First-principles data

GeC$_7$ (P$\bar{4}$3m) by GFN1-xTB (tight binding) -> CBM effective mass 0.57 m_e
PbCdSe$_2$ (P3m1) by PBE (remark: doubtful) -> CBM effective mass 0.37 m_e
Rb$_4$ZnPAs (R3m) by revPBE+D3(BJ) -> CBM effective mass 0.26 m_e
ferroelectric LiNbO$_3$ by r2SCAN+D3(BJ) (remark: doubtful) -> CBM effective mass 1.13 m_e
LiLaTi2O6 (I-42m), at 4.5 GPa by PBE (remark: doubtful) -> CBM effective mass 0.75 m_e
α-BiB3O6 (C2), +2.25% biaxial strain in the (100) plane by PBE -> CBM effective mass 0.97 m_e
Al4SeS3 (P3m1), on the lattice of Ga4SeS3 by PBEsol -> CBM effective mass 0.48 m_e
ZrGeSi$_2$O$_8$ (C2) by MS2 -> CBM effective mass 0.62 m_e
GeZrO$_4$ (Pc) by RPBE -> CBM effective mass 0.97 m_e
xanthoconite (Ag$_3$AsS$_3$), ε_[001] = -2%, uniaxial by r2SCAN -> CBM effective mass 0.96 m_e
ScInGa2O6 (R3), +2% biaxial strain in the (0001) plane by PBE -> CBM effective mass 0.27 m_e
YLuGaN$_3$ (P3m1) by LDA -> CBM effective mass 0.31 m_e
Ga$_3$AlN$_4$ (P3m1), under uniaxial strain of +1.6% in the [0001] direction, other dimensions fixed by PBEsol+D3 -> CBM effective mass 0.19 m_e
SnGeO$_4$ (I4$_1$md), (001) biaxial strain, ε$_∥$ = +3%, ε$_⊥$ = 0 by r2SCAN -> CBM effective mass 0.20 m_e
monoclinic HfO$_2$ (P2$_1$/c) by PBE -> CBM effective mass 1.30 m_e
Sr$_2$HfTiO$_6$ (Pmm2) by PBE -> CBM effective mass 1.73 m_e